{"formula": "W(110) (clean surface)", "case": "O atom (in ClMoO2; bonded to Mo, and to 2 W of the surface) of the adsorbed product of the step MoO2Cl2 → MoO2Cl* + Cl*, coverage 0.88 per nm²", "xc": "RPBE ΔSCF on r2SCAN+rVV10 geometries", "remark": "its lab check passed, but had no case like this; the product may have lower forms", "binding energy of the O 1s photoemission line (zero at the Fermi level, calibrated using one measured line) [eV]": 530.66}
{"formula": "CHNH* → CNH* + H* on the Si-terminated Mo3Si(110) surface", "xc": "optB88-vdW//rev-vdW-DF2", "remark": "the same calculation in rev-vdW-DF2 missed its lab check", "barrier height from the adsorbed reactant to the transition state [eV]": 1.09}
{"formula": "gaseous MoOCl2", "case": "name: dichlorooxomolybdenum", "xc": "ωB97M-V without VV10//ωB97X-D3(BJ)", "net dipole moment [D]": 0.22}
{"formula": "transition state for inward diffusion of F at Al3Sc(111) with mixed Al/Sc termination", "case": "1.1 F atoms/nm², between its most stable site up to 2.15 Å deep and that 2.15 to 4.3 Å deep", "xc": "rev-vdW-DF2", "maximum atomic displacement d_max in the host [Å]": 0.42, "elastic strain energy stored in the host lattice [eV]": 0.79}
{"formula": "rutile TiO2", "sg": "P42/mnm", "case": "Ti vacancy, charge -3, spin 1/2, about C1 symmetry, nucleus: O with 2 Ti at 1.98 to 1.99 Å, with the most spin", "xc": "DFT-HSE06", "remark": "this charge is never the stable one", "a_iso(¹⁷O) [MHz]": -44.3, "¹⁷O anisotropic HFCC A_aniso (A∥ = A_iso + 2A_aniso) [MHz]": -127, "oxygen-17 quadrupole coupling constant (QCC) [MHz]": -14.5, "asymmetry parameter of the electric-field-gradient (EFG) tensor": 0.37, "integrated spin magnetization in the atom's Voronoi volume [electrons]": 0.869, "l = 0 projected spin population in the atom's PAW sphere [electrons]": 0.012}
{"formula": "a regular Si-O bond near the interface of amorphous SiO2 on amorphous InGaZnO4 (model 2)", "case": "0.8 Å into the amorphous SiO2 from interface 2, total charge 0, reaction: Si-O + H2O → Si-OH + H-O", "xc": "HISS", "remark": "one path at one site in one model; an end point may not be fully relaxed; the path dips below its end; not checked against measurements", "total-energy change from initial to final state [eV]": 0.93}
{"formula": "a single Co adatom on Mo(110) with Ni in a quarter of its top layer", "xc": "r2SCAN+rVV10", "remark": "the added element's arrangement is assumed", "energy change upon incorporation by exchange with a surface atom [eV]": -0.095}
{"formula": "CH2N(a) → HCN(a) + H(a) on the Co(0001) facet", "xc": "optB88-vdW//rev-vdW-DF2", "remark": "the same calculation in rev-vdW-DF2 missed its lab check", "barrier height from the adsorbed reactant to the transition state [eV]": 0.90}
{"formula": "Hf in place of one Si atom 4.2 Å below the Ru/Si-terminated CsCl-type RuSi(110) surface", "xc": "r2SCAN+rVV10 on rescaled rev-vdW-DF2 geometries", "remark": "the same calculation in rev-vdW-DF2 missed its lab check on pure metals", "formation energy of substitutional Hf on the Si site (referenced to the elemental solids) [eV]": -0.45}
{"formula": "B2* dissociation to 2 B* on Ir(211)", "xc": "harmonic transition-state theory on RPBE//rev-vdW-DF2", "remark": "the saddle has no imaginary mode on a rigid slab; the barrier may be too low, as DFT didn't follow the whole path", "log10 of the rate constant of the forward reaction in s⁻¹ at 200 °C": 10.6, "log10 of the rate constant of the forward reaction in s⁻¹ at 300 °C": 10.9, "log10 of the rate constant of the forward reaction in s⁻¹ at 400 °C": 11.2, "log10(k_rev/s⁻¹) at 300 °C, per site at unit coverages": 0.7}
{"formula": "amorphous In-Ga oxide (In:Ga = 1:1)", "case": "O atom (bonded to 2 In and 2 Ga; 3.65 Å from the defect) at interstitial H (charge +1; as a hydroxyl; nearest metals In at 2.7 Å, In at 2.7 Å, In at 2.7 Å, Ga at 3.0 Å and In at 3.3 Å)", "xc": "HSE06 on r2SCAN geometries", "remark": "such values missed their lab check; a learned potential made the glass", "¹⁷O quadrupole coupling constant (C_Q) [MHz]": -2.36}
{"formula": "MgO", "case": "N replacing O, in its lowest form at each charge", "xc": "DD-r2SCAN", "remark": "not checked against measurements", "Ω_rel at q = 0 [Å³]": 3.1}
{"formula": "amorphous indium gallium zinc oxide with an atomic ratio of In:Ga:Zn = 4:2:3", "case": "O atom (bonded to 3 In; 2.69 Å from the defect) at interstitial H (charge -1; as a hydroxyl; nearest metals In at 2.6 Å, In at 2.8 Å, Zn at 2.8 Å, In at 2.9 Å and Zn at 3.0 Å)", "xc": "LAK on r2SCAN geometries", "remark": "such values missed their lab check; a learned potential made the glass; it may ionize in a larger cell; metals trap two of the electrons, and in HSE06 such forms are almost never as stable as charge +1", "¹⁷O quadrupole coupling constant (C_Q) [MHz]": 4.69}
{"formula": "Si0.5Ge0.5(100), with OH on each dimer's Si and H on its Ge, on alternate sides of the row", "case": "reaction O-H* + SiMe3(NMe2) → O-SiMe3* + HNMe2 (SiMe3(NMe2) = (dimethylamino)trimethylsilane), 1.22 nm² cell", "xc": "r2SCAN+rVV10", "remark": "one random arrangement of the alloy", "length of the Si-O bond created by the reaction, measured in the product [Å]": 1.65}
{"formula": "reaction HF* → F* + H* on Si-terminated tetragonal MoSi2(112) precovered with 14.5 F per nm²", "case": "1.24 nm² cell", "xc": "harmonic transition-state theory on rev-vdW-DF2", "remark": "this method missed its lab check on clean surfaces' barriers; the surface itself rearranges; an adsorbed state may be short-lived; the layer has a lower arrangement that the search missed; the layer rearranges into a higher form than its reference, and a lower one may exist; may include a further rebuilding of the surface", "log10 of the rate constant of the forward reaction in s⁻¹ at 200 °C": 3.3, "log10 of the rate constant of the forward reaction in s⁻¹ at 300 °C": 4.7, "log10 of the rate constant of the forward reaction in s⁻¹ at 400 °C": 5.8}
{"formula": "the aqueous reaction Si(OH)2(CH3)(OSiH3) + HCl → SiCl(OH)2(CH3) + SiH3(OH)", "case": "undissociated molecules at 1 mol/L in pure water, no explicit solvent", "xc": "ωB97M-V/C-PCM//B3LYP-D4", "remark": "checked against only a few measurements", "Δ_rG(25 °C) [kJ mol⁻¹]": 14.5}
{"formula": "H-covered GaN(0001) surface", "case": "neutral Zn atom on Ga's site, H on three top atoms in four, 1.05 nm² cell", "xc": "RPBE//r2SCAN+rVV10", "remark": "r2SCAN+rVV10 missed its lab check; the polar slab has an unscreened field", "segregation energy from the fifth atomic layer to the top atomic layer (a covered site) (negative if favourable) [eV]": 0.29, "segregation energy from the fifth atomic layer to the top atomic layer (a threefold site) (negative if favourable) [eV]": -0.51, "total-energy difference E_3 − E_5 for segregation from the fifth to the third atomic layer [eV]": -0.03}
{"formula": "freestanding WSe2 monolayer with adsorbed HCOOH", "case": "coverage 0.66 per nm², intact", "xc": "RPBE-D3//r2SCAN+rVV10", "remark": "not checked against measurements", "adsorbate binding energy E_b (more negative = stronger binding) [eV]": -0.24}
{"formula": "B2 GaRh", "case": "r2SCAN structure", "xc": "DFT-HSE06", "ballistic-limit conductance per cross-sectional area, current crossing the (001) plane [×10¹⁵ S/m²]": 0.521, "ballistic-limit conductance per cross-sectional area, current crossing the (110) plane [×10¹⁵ S/m²]": 0.453, "ballistic-limit conductance per cross-sectional area, current crossing the (111) plane [×10¹⁵ S/m²]": 0.469}
{"formula": "an isolated pair of neutral F and Te atoms", "case": "lowest electronic state found", "xc": "scalar-relativistic r2SCAN", "HOMO energy at 0.5 Å [eV]": -4.04, "HOMO energy at 0.6 Å [eV]": -3.68, "HOMO energy at 0.7 Å [eV]": -3.57, "HOMO energy at 0.8 Å [eV]": -4.85, "HOMO energy at 0.9 Å [eV]": -4.67, "HOMO energy at 1 Å [eV]": -4.27}
{"formula": "ceria (CeO2)", "sg": "Fm-3m", "case": "Ge on Ce's site", "xc": "r2SCAN with HSE06 band edges", "ZPL position for electron capture by a center of charge +3 [eV]": 2.79, "lattice reorganization energy λ (e⁻ capture, initial q = +3) [eV]": 0.81, "average phonon energy for electron capture in charge state +3 [meV]": 68, "lower bound to the Huang-Rhys S factor for electron capture at a centre in charge state +3": 11.9, "classical NMP barrier (e⁻ capture, initial charge state +3) [eV]": 1.21, "emission FWHM at 300 K for electron capture in charge state +3 [eV]": 0.60}
{"formula": "wurtzite-type Al0.67Sc0.33N containing Ti at 18.8% of cation sites and charge-balancing cation vacancies at 6.25% of cation sites", "case": "stress-free, one quasi-random Al20Sc16Ti9N48 cell, single domain", "xc": "r2SCAN+rVV10", "remark": "not checked against measurements", "elastic constant C11 [GPa]": 273, "elastic constant C12 [GPa]": 174, "elastic constant C13 [GPa]": 141, "elastic constant C33 [GPa]": 121, "elastic constant C44 [GPa]": 123}
{"formula": "low-density a-InGaZnO4 (ρ = 5.53 g/cm³)", "case": "O atom (bonded to 2 In and 1 Ga; 3.83 Å from the defect) at interstitial H (charge +1; as a hydroxyl; nearest metals Ga at 2.3 Å, Zn at 2.6 Å, Zn at 2.7 Å, Ga at 2.9 Å and In at 3.1 Å)", "xc": "LAK on r2SCAN geometries", "remark": "such values missed their lab check; a learned potential made the glass", "¹⁷O quadrupole coupling constant (C_Q) [MHz]": 4.62}
{"formula": "CH2OH* dissociation to CHOH* + H* on the TiN(100) surface exposing both N and Ti", "xc": "r2SCAN+rVV10//rev-vdW-DF2", "remark": "not checked against measurements", "Δ_rE for separately adsorbed species [eV]": 1.15}
{"formula": "nonstoichiometric perovskite SrTiO3 missing 1 Sr and 1 O per 8-formula-unit supercell", "case": "lowest arrangement found, stress-free, space group Cm, pseudocubic axes a ≤ b ≤ c, single domain at 0 K and fixed strain", "xc": "r2SCAN+rVV10 with PBEsol's Born charges and ε∞", "remark": "this method missed its lab check; functionals disagree on whether it's polar; the cell is polar, so this may be a frozen ferroelectric's response; omits the quantum motion that keeps real SrTiO3 non-polar", "orientationally averaged static dielectric constant": 127, "ε_s along a": 90.2, "ε_b(0)": 90.2, "c-axis static κ": 201}
{"formula": "amorphous indium gallium zinc oxide with an atomic ratio of In:Ga:Zn = 2:2:1", "case": "In atom (bonded to 5 O; 3.06 Å from the defect) at interstitial H (charge -1; as a hydroxyl; nearest metals Zn at 2.4 Å, In at 2.7 Å, In at 2.8 Å, Ga at 2.9 Å and In at 3.1 Å)", "xc": "HSE06 on r2SCAN geometries", "remark": "such values missed their lab check, which had only other elements; a learned potential made the glass; metals trap two of the electrons, and in HSE06 such forms are almost never as stable as charge +1; the sign means little, as η is near 1", "¹¹⁵In C_Q [MHz]": 262}
{"formula": "SiHI adsorbed on the Si-terminated (112) surface of tetragonal WSi2", "xc": "r2SCAN+rVV10//rev-vdW-DF2", "remark": "the same calculation in rev-vdW-DF2 missed its lab check", "formation energy E_f with respect to gaseous SiH4, HI and H2 [eV]": -1.75}
{"formula": "Ag", "sg": "Fm-3m", "case": "in shear on (001) along [100], other stresses relaxed", "xc": "DFT-r2SCAN", "minimum Ag–Ag distance at maximum stress among atoms that are neighbors in the unstrained crystal [Å]": 2.83, "longest Ag–Ag bond length at peak stress (bonds as defined in the unstrained crystal) [Å]": 3.14}
{"formula": "gaseous TaMeCl2⁺", "case": "cation of: dichloro(methyl)tantalum", "xc": "ωB97M-V//ωB97X-D3(BJ)", "ground-state multiplicity": 2}
{"formula": "amorphous indium gallium zinc oxide with an atomic ratio of In:Ga:Zn = 2:1:3", "case": "O atom (neighbours Zn at 1.92 Å (which has 4 O), Zn at 1.93 Å (4 O), Zn at 1.94 Å (3 O), Zn at 2.11 Å (5 O); 5.51 Å from the defect) at an O vacancy (charge +1; the missing O was bonded to 3 In and 1 Zn; nearest metals In at 2.3 Å, In at 2.4 Å, Zn at 2.5 Å, In at 2.8 Å and Ga at 3.0 Å)", "xc": "DFT-r2SCAN", "remark": "a learned potential made the glass; this form is never the stable one in HSE06", "site-projected s spin magnetisation (PAW sphere) [electrons]": 0.004, "p component of the local spin magnetization in the PAW sphere [electrons]": 0.053}
{"formula": "PtSrSi", "sg": "P213", "case": "r2SCAN structure", "xc": "DFT-r2SCAN", "ballistic-limit conductance per cross-sectional area, current crossing the (001) plane [×10¹⁵ S/m²]": 0.174, "ballistic-limit conductance per cross-sectional area, current crossing the (110) plane [×10¹⁵ S/m²]": 0.187, "ballistic-limit conductance per cross-sectional area, current crossing the (111) plane [×10¹⁵ S/m²]": 0.194}
{"formula": "Si(111) with one H bonded to every outermost Si atom", "case": "etch step (*Si)Si(OH)3 + OH(g) → *Si• + Si(OH)4(g) (OH• breaking the last Si-Si back bond; once the site has reacted with 2 H2O), 1.15 nm² cell", "xc": "HSE06-D3(BJ)//r2SCAN+rVV10", "remark": "not checked against measurements; its electronic state is in doubt", "reaction energy from the separated reactants to the adsorbed products, before desorption [eV]": -3.87, "E_des(product) [eV]": 0.51}